GdCrTeO6 (space group P-31c), 155Gd Mössbauer spectrum / r2SCAN meta-GGA / δ(Gd) relative to the SmPd3 source 0.55 mm/s / gadolinium nuclear quadrupole coupling e²Qq -3.75 mm/s / electric field gradient Vzz at Gd -8.53 ×10²¹ V/m² / quadrupole asymmetry parameter for gadolinium 0.00